Simulation summary

CdCl2-type nickel chloride
functional: DFT-LDA
remark: doubtful
mean electron effective mass: 1.06 m_e

Mg2GeSiN4 (Pc)
functional: mBJ
mean electron effective mass: 0.35 m_e

rhombohedral In8TeSSe6 (No. 160), (0001) biaxial strain, ε = -1%
functional: PBEsol+D3(BJ)
mean electron effective mass: 0.08 m_e

monoclinic In2GaAl3N6 (No. 8)
functional: DFT-LDA
mean electron effective mass: 0.22 m_e

wurtzite GaN (P63mc)
functional: GLLB-SC
mean electron effective mass: 0.18 m_e
measured: electron mass = 0.2 m_e

ordered In0.5Ga0.5S, two-dimensional crystal, uniaxial Δa/a_0 = +1%, with a the shortest lattice vector
functional: GGA-PBEsol
mean electron effective mass: 0.25 m_e

hexagonal Al2H3P3O9 (No. 176)
functional: GGA-PBE
mean electron effective mass: 0.93 m_e

monoclinic AlIn2Ga3N6 (No. 8), ε_[100] = +1%, uniaxial
functional: GLLB-SC
mean electron effective mass: 0.16 m_e